Computed values

1. cubic HfNbCr4 intermetallic (space group F-43m), +3% biaxial strain in the (110) plane: GGA-PBEsol average DOS within approximately ±0.2 eV of the Fermi level 0.680 states/eV per atom, strain energy 24.80 meV/atom, direction-averaged in-plane stress σip (positive for tension) 9.062 GPa
2. orthorhombic yttrium cobalt ruthenium phosphide (Y2CoRu3P4) (space group C222), +2% biaxial strain in the (001) plane: GGA-PBEsol average DOS within approximately ±0.2 eV of the Fermi level 0.544 states/eV per atom, strain energy 13.06 meV/atom, direction-averaged in-plane stress σip (positive for tension) 6.717 GPa
3. MoNi2 (space group Cmcm), on the lattice of MoRh2: r²SCAN average DOS within approximately ±0.2 eV of the Fermi level 0.917 states/eV per atom
4. cubic Mn3Ir intermetallic (space group Pm-3m): MN12-SX average DOS within approximately ±0.2 eV of the Fermi level 0.301 states/eV per atom, spin polarisation of the electronic states near the Fermi level -37.20 %, largest atomic spin magnetic moment 4.217 Bohr magnetons [experiment: ordered moment 2.6 μB (L12 (AuCu3 type), for Mn)]
5. tetragonal Zr2TaRh intermetallic (space group P4/mmm): r²SCAN average DOS within approximately ±0.2 eV of the Fermi level 0.788 states/eV per atom, mean Fermi velocity ⟨vF⟩ 4.087 10⁵ m/s, orientationally averaged unscreened plasma frequency 4.690 eV, in-plane Drude plasma frequency 5.254 eV, unscreened plasma frequency along c 3.281 eV, ρ × λ (directional average) 11.18 10⁻¹⁶ Ω m²
6. cubic Zr2MoAu intermetallic (space group Fm-3m), +2% biaxial strain in the (001) plane: MS-PBEl average DOS within approximately ±0.2 eV of the Fermi level 0.812 states/eV per atom, mean Fermi velocity ⟨vF⟩ 3.931 10⁵ m/s, strain energy 8.128 meV/atom, direction-averaged in-plane stress σip (positive for tension) 3.686 GPa
7. orthorhombic Ti4Ru3Ag intermetallic (space group Pmmm): GGA-PBEsol average DOS within approximately ±0.2 eV of the Fermi level 0.688 states/eV per atom, isotropic shear modulus μ (Hill approximation) 48.39 GPa, VRH-averaged elastic modulus E 134.4 GPa, polycrystalline Poisson's ratio ν (Hill average) 0.389, aggregate compressional wave velocity VP 5.592 km/s, transverse sound velocity vt of the polycrystalline aggregate 2.385 km/s
8. rhombohedral nickel(II) telluride (NiTe) (space group R-3m), -1% uniaxial strain along [1-100]: r2SCAN-L average DOS within approximately ±0.2 eV of the Fermi level 0.692 states/eV per atom, mean Fermi velocity ⟨vF⟩ 4.886 10⁵ m/s